Calculated properties

MACE-MPA-0 (machine-learned potential) predicts that a neutral Hf-on-Sb antisite in HfTiSb (P4/nmm) (24-atom cell, from the pure elements) has a defect formation energy of 2.82 eV. r2SCAN+rVV10+SOC gives a neutral Ti vacancy defect (next to 6 Ge, 3 Ni and 1 Pt) in trigonal NiPt2Ti3Ge3 (P3m1) (pure-element reservoirs, 36-atom supercell) a defect formation energy of 4.81 eV. PET-OMAD-S (machine-learned potential) predicts that a neutral B-on-Ni antisite in NiB (C2/c) (32-atom cell, B-rich) has a defect formation energy of 1.91 eV. LAK gives a neutral As vacancy defect in tetragonal MnLiAs (P4/nmm) (pure-element reservoirs, 24-atom supercell) (remark: doubtful: it includes the strain energy of another functional's geometry) a defect formation energy of 3.12 eV. HSE06 predicts that a neutral Ge-on-C antisite (site 2 of 3) in Ge4Si5C3 (P3m1) (36-atom cell, from the pure elements) (remark: doubtful: it includes the strain energy of another functional's geometry) has a defect formation energy of -1.28 eV. PET-OMAD-S (machine-learned potential) predicts that a neutral Ge-on-Pt antisite (site 2 of 2) in Ba2Pt6SnGe (C2/m) (30-atom cell, from the pure elements) has a defect formation energy of 0.44 eV. PET-OMat-S (machine-learned potential) predicts that neutral Ir on the Ru site in orthorhombic AlIrRuMo5 (Pmm2) (pure-element reservoirs, 32-atom supercell) has a defect formation energy of -0.06 eV. SevenNet-0 (machine-learned potential) gives a neutral Ti vacancy defect (site 3 of 4) in rhombohedral Al2VTi4C3 (R3m) (pure-element reservoirs, 40-atom supercell) a defect formation energy of 4.20 eV.